Simulation summary

| Crystal | Symmetry | Functional | Remark | Total magnetic moment per atom [μ_B/atom] |
|---|---|---|---|---|
| Ca-Pt-In compound Ca₃Pt₄In₄ | I-43m | DFT (r2SCAN) | - | 0.00 |
| barium magnesium selenide BaMgSe₂ | Cmc2₁ | r²SCAN+rVV10 | - | 0.00 |
| CaInCl3 | R-3 | r²SCAN+rVV10 | - | 0.00 |
| sodium indium phosphide Na₃InP₂ | P2₁/c | DFT (r2SCAN) | - | 0.00 |
| YSeS | P4/nmm | DFT (r2SCAN) | - | 0.00 |
| thorium vanadium nitride Th₃V₂N₆ | I4/mmm | DFT (r2SCAN) | - | 0.00 |
| magnesium rhodium arsenide Mg₅Rh₆As₆ | Im-3m | DFT (r2SCAN) | - | 0.00 |
| NH₄OF₅ | Fmm2 | rev-vdW-DF2 | - | 0.00 |
| ordered LiI₀.₄Br₀.₆ | I4/mmm | r²SCAN+D4 | - | 0.00 |
| ZnBa₂GeSi₂ | Imm2 | r²SCAN+rVV10 | - | 0.00 |
| CsBeVO4 | F-43m | r²SCAN+rVV10 | - | 0.00 |
| BiCu2I2 | P-3m1 | r²SCAN+rVV10 | - | 0.00 |
| MgNa₂GeO₄ | C222₁ | DFT (r2SCAN) | - | 0.00 |
| K3SbS4 | I-43m | DFT (r2SCAN) | - | 0.00 |
| barium aluminum germanide Ba₃Al₂Ge₂ | Immm | DFT (r2SCAN) | - | 0.00 |
| W₂Te₃O₁₅ | R-3c | DFT (r2SCAN) | - | 0.00 |
| calcium rhodium phosphide Ca₂Rh₃P | R-3m | DFT (r2SCAN) | - | 0.00 |
| Y₂ON | R-3m | DFT (r2SCAN) | - | 0.00 |
| rubidium copper sulfide RbCuS | Pnma | r²SCAN+rVV10 | - | 0.00 |
| gallium zirconium sulfide GaZrS₃ | P3m1 | r²SCAN+rVV10 | - | 0.00 |
| SrPt3P | P4mm | DFT (r2SCAN) | - | 0.00 |
| Pr₄O₄TeSe | P4/mmm | DFT (r2SCAN) | 4f moments left out | 0.00 |
| silver lead magnesium fluoride AgPbMgF₅ | P-1 | DFT (r2SCAN) | - | 0.00 |
| Ni-Rh-Be compound NiRhBe₂ | Fm-3m | DFT (PBEsol) | - | 0.00 |
| Li-Os-Ga compound LiOsGa₂ | Fm-3m | DFT (r2SCAN) | - | 0.00 |
| cesium hydride CsH | P-6m2 | r²SCAN+rVV10 | - | 0.00 |
| Tl4ICl3 | Im-3m | r²SCAN+rVV10 | - | 0.00 |
| MgNb2O4 | Pm | DFT (r2SCAN) | - | 0.00 |
| ThBN | Cmcm | DFT (r2SCAN) | - | 0.00 |
| antifluorite Rb2O | Fm-3m | rev-vdW-DF2 | - | 0.00 |
| tin oxide SnO | Pmn2₁ | r²SCAN+rVV10 | - | 0.00 |
| TiOBr | Pmmn | rev-vdW-DF2 | - | 0.00 |